Computed values

rev-vdW-DF2 run on O3 adsorbed on Ir(111) precovered with 1.2 (EtCp) per nm², 1.61 nm² cell (remark: an adsorbed state may be short-lived; it may split as it lands) finished: shortest bond from adsorbate O to surface Ir = 2.00 Å, longest O-O bond length within the adsorbate = 1.45 Å